Simulation summary

clean Ru(0001), reaction CoCp(CO)2 → Co(C5H5)(CO)* + CO* (CoCp(CO)2 = dicarbonyl(cyclopentadienyl)cobalt) at a full inhibitor layer of bis(dimethylamino)dimethylsilane (bound by SiMe2(NMe2)2 → SiC6H17N2* + ½ H2; 1.9 per nm²), A = 1.57 nm² per cell by r²SCAN+rVV10 (remark: the inhibitors move aside, over an unknown barrier) => reacting Co-C distance at the transition state 2.31 Å, reacting Co-Ru distance at the transition state 2.59 Å, reacting C-Ru distance at the transition state 1.94 Å